crystal  case  functional  remark  result
bare cubic TaN(100), distorted  surface Ta atom (bonded to 5 N, and to Cl of the adsorbate; 0.6 Å below the adsorbate-free surface's top heavy atom) beside reacted Cl2 (split into 2 × Cl (on Ta)), coverage 0.65 per nm²  RPBE ΔSCF on r2SCAN+rVV10 geometries  its lab check passed, but had no case like this; the thin slab distorts; the surface is metastable, as it has a lower form; the slab is probably too thin, so it may be 0.4 eV off; its calibration, in a metal, may not carry over; other products may be lower  core-level Ta 4f7/2 binding energy (from the Fermi level, calibrated to one measured line) 23.65 eV
pristine tantalum (110) substrate  surface Ta atom (bonded to H and 10 Ta; level with the adsorbate-free surface's top heavy atom; one of 2 alike) beside reacted EtOH (split into C2H5O (on Ta) and H (on Ta)), coverage 0.81 × 10¹⁴ cm⁻²  PBEsol ΔSCF on r2SCAN+rVV10 geometries  other products may be lower  core-level Ta 4f7/2 binding energy (from the Fermi level, calibrated to one measured line) 22.00 eV; core-level Ta 4f7/2 binding-energy shift (relative to the substrate's own line) 0.44 eV